Calculated properties

Formula; Symmetry; Case; Method; Remark; Result
MgTi4O8; F-43m; (001) surface, 4.2 Å film; LDA; -; electronic density of states near the Fermi level (within about 0.2 eV) 0.465 states/eV per atom
rhombohedral NiCu3 intermetallic; R-3m; Pt at the Cu position (site 3 of 4), 16.7% Pt doping; r2SCAN; -; "unit-cell edge length a 2.581 Å; lattice constant c 49.36 Å; average nearest-neighbor distance at the 12-coordinate dopant site 2.634 Å; volumetric strain based on volume per atom 6.619 %"
FrHPo; Amm2; S substituting for Po, 1 in 12; PBEsol; -; substitutional energy 0.09 eV
monoclinic calcium yttrium zirconium nitride (Ca3YZr2N6); C2/m; -; HSE06; -; calculated VBM–CBM gap 0.00 eV
tetragonal scandium nickel germanide (ScNi2Ge3); I4/mmm; (1 0 1) face, 7.7 Å thin film; r2SCAN; -; specific surface energy 1.51 J/m^2
orthorhombic vanadium tungsten oxide (V3WO8); Immm; -; WC; doubtful: it includes the strain energy of another functional's geometry; ΔHf -2.46 eV/atom
tetragonal TiPtAuCu intermetallic; I-4m2; (1 0 0) face, 7.8 Å thin film; EAM (force field); -; specific surface energy 1.59 J/m^2
L12 Cu3Pd; -; Ta at the Pd position, 1 of 8 replaced; PBEsol; -; electronic density of states near the Fermi level (within about 0.4 eV) 0.427 states/eV per atom
cubic Fe13Sn3 intermetallic; Pm-3m; -; PBEsol; -; net spin moment 1.78 μB/atom
stibnite Sb2S3; -; Au at the Sb position (5-fold site), 1 of 16 replaced; r2SCAN+rVV10; -; "unit-cell edge length a 11.61 Å; unit-cell edge length b 3.806 Å; lattice constant c 11.19 Å; average nearest-neighbor distance at the 5-coordinate dopant site 2.513 Å; volumetric strain based on volume per atom 0.150 %"
Y4Ag4Se3STe4; Pm; -; PBEsol; -; compression modulus 61 GPa
monoclinic Gd2Si2O7; C2/m; In at the Si position, 1 of 6 replaced; HSE06; doubtful: the result may owe much to the strain of another method's geometry; "calculated maximum gap around the Fermi energy 5.160 eV; calculated HOMO-LUMO energy gap ΔEHL 0.614 eV"
monoclinic manganese iron cobalt germanide (Mn9Fe3Co2Ge2); Pm; -; r2SCAN; doubtful; volume 12.2 A^3/atom
monoclinic magnesium cadmium zinc telluride (MgCdZn2Te4); Pm; neutral Zn vacancy (site 1 of 2), supercell size: 32 atoms; r2SCAN; -; "mean radial displacement of the defect's first coordination shell (positive outward) -0.067 Å; maximum change in position of a host atom 0.302 Å"
rhombohedral Ca4Pt2Pd intermetallic; R-3m; -; SevenNet-0 (machine-learned potential); -; compression modulus 56 GPa
rhombohedral Rh2NiAl4 intermetallic; R-3m; (11-20) face, 10.3 Å thin film; HSEsol; doubtful: it includes the strain energy of another functional's geometry; specific surface energy 2.00 J/m^2
gold bismuth oxide (AuBiO2); -; (001) slab, thickness t ≈ 12 Å (ordered-cell indices), As substitution at the outermost Bi sites; HISS; -; CBM depth below vacuum 3.89 eV
Hf4ZrSe6Te4; P3m1; neutral O interstitial, 45-atom cell; r2SCAN+D3(BJ); -; maximum change in position of a host atom 1.948 Å
orthorhombic hafnium aluminum nitride (Hf3AlN); Cmcm; -; r2SCAN; -; calculated VBM–CBM gap 0.00 eV
hexagonal strontium arsenide (SrAs); P-6m2; -; HSE06; -; "calculated maximum gap around the Fermi energy 0.567 eV; calculated HOMO-LUMO energy gap ΔEHL 0.567 eV"
Mg5In; Amm2; (100) surface, 9.7 Å film; r2SCAN; -; electron work function 3.57 eV
orthorhombic calcium nitride (CaN6); Fddd; Se at the N position (3-fold site), 2.08% Se doping; LDA; doubtful; calculated maximum gap around the Fermi energy 1.409 eV
NiSbAs; Pmn21; (010) surface, 9.8 Å film; SCAN+rVV10; -; calculated VBM–CBM gap 0.00 eV
Ti3Mo2Ni; P4/mmm; Zr substituting for Ti (14-fold site), 16.7% Zr; r2SCAN; -; "unit-cell edge length a 3.164 Å; lattice constant c 9.272 Å; average nearest-neighbor distance at the 14-coordinate dopant site 2.915 Å; volumetric strain based on volume per atom 3.445 %"
hexagonal NbAu2 intermetallic; P6/mmm; (10-10) face, 12.0 Å thin film; TASK; -; calculated VBM–CBM gap 0.00 eV
monoclinic barium strontium indium arsenide (Ba2SrIn2As4); C2/m; (0 1 0) face, 4.3 Å thin film; HSE06; doubtful: it includes the strain energy of another functional's geometry; specific surface energy 0.60 J/m^2
tetragonal iridium gold silicide (Ir2AuSi2); I4/mmm; (1 0 1) face, 10.4 Å thin film; r2SCAN; -; electron work function 4.60 eV
orthorhombic Sr2Ag4GaSn3 intermetallic; C222; In at the Sn position (4-fold site), 1 of 9 replaced; MACE-MPA-0 (machine-learned potential); -; substitutional energy 0.16 eV
hexagonal Sc3P2Bi; P63/mmc; Hf at the Sc position (3-fold site), 1 of 18 replaced; r2SCAN+D3(BJ)+SOC; -; electronic density of states near the Fermi level (within about 0.4 eV) 0.380 states/eV per atom
monoclinic gallium aluminum nitride (GaAl3N4); Cc; neutral Al vacancy (site 2 of 3), supercell size: 32 atoms; PBEsol; doubtful: the cell isn't fully relaxed; "total magnetization of the cell 1 μ_B; maximum site-projected spin moment 0.491 μ_B"
SrCu2As2; -; (100) film, about 11 Å thick (on the ordered crystal's own axes), with Pd for the outermost Cu; r2SCAN; -; electronic density of states near the Fermi level (within about 0.2 eV) 0.400 states/eV per atom
Pd2TeSe2S; P21; (100) surface, 6.1 Å film; PBEsol; -; CBM depth below vacuum 4.28 eV